First-principles data

the aqueous [AsO(C2H3O2)2(OH)2]⁻ ion (trigonal bipyramidal, singlet, ligand bound by 2 carboxyl O; ligand, in any protonation state: acetate) was studied in B3LYP-D4/C-PCM with no outer waters, where its largest harmonic vibrational wave number ν̃ equals 3172 cm-1. Within optB88-vdW//rev-vdW-DF2, Hhfac adsorbed on Rh(100) (Hhfac: hexafluoroacetylacetone (enol)) (remark: the same calculation in rev-vdW-DF2 missed its lab check) is found to have an adsorption energy (negative values indicate binding) of -2.47 eV and a formation energy ΔEf with respect to gaseous H2O, CH4, HF and H2 of 7.07 eV. Within optB88-vdW//rev-vdW-DF2, the step CH3CH2OH* + Br* → CH3CH2O* + HBr* on Mo(110) with a preadsorbed Br coverage of 5.3 nm⁻² (1.12 nm² surface supercell) (remark: not checked against measurements; the layer rearranges into a higher form than its reference, and a lower one may exist) is found to have a reaction energy with each species adsorbed separately of 0.81 eV. Within r2SCAN on r2SCAN+rVV10 geometries, a surface Ta atom (bonded to 5 N, and to N of the adsorbate; 0.6 Å below the adsorbate-free surface's top heavy atom) beside intact adsorbed NMe3 on clean, distorted cubic TaN(100) surface (θ = 0.65 nm⁻²) (remark: the thin slab distorts; the surface is metastable, as it has a lower form) is found to have a ground-state Bader charge of Ta of 1.89 e and a Q_Bader of Ta (final state, incl. core-hole charge) of 1.40 e. sigma-5 (310)[001] symmetric tilt grain boundary in fcc Cu with Be impurity (most stable site, solute coverage of 1 atom per 0.81 nm²) was studied in DFT-r2SCAN, where its r_min(Be–Cu) measured from the solute equals 2.18 Å, its atoms-in-molecules (AIM) charge of the Be solute atom equals 1.47 e and its Voronoi cell volume of the Be solute equals 9.0 Å³. the bond scission step CoCl2* → CoCl* + Cl* on the Co/Si-terminated (100) facet of CoSi at an initial coverage of 5.1 I* per nm² (1.17 nm² surface supercell) was studied in RPBE//rev-vdW-DF2 (remark: this method puts whole depositions too far uphill; the layer rearranges into a higher form than its reference, and a lower one may exist; the search may have missed a lower arrangement of the layer), where its reaction energy with each species adsorbed separately equals 0.15 eV. the reaction Al(CH3CH(CH2)CH3)(EtCp)* → Al(EtCp)* + CH3CH(CH2)CH3* on Al/Ru-terminated RuAl(110) was studied in harmonic transition-state theory on rev-vdW-DF2 (remark: this method missed its lab check on barriers), where its log10 of the reverse rate coefficient in s⁻¹ per surface site at 300 °C, for unit coverages of the reacting species equals 7.0. hydrogen interstitial defect in a-In-Ga-O, In/Ga = 3/1 (sample #6 (180 atoms), Fermi level at the CBM, relative to ½H2) was studied in HSE06 (relaxed in HSE06) (remark: a learned potential made the glass; the activation energy is too high, to judge by measurements), where its E_form,min + E_mig (long-range), charge +1 equals 0.04 eV.